| compound | space group | case | functional | remark | hole effective mass (harmonic mean over directions) [m0] |
|---|---|---|---|---|---|
| Li2AgCl3 | Immm | +2.4% biaxial strain in the (100) plane, other dimensions held | PW91 | doubtful | 1.376 |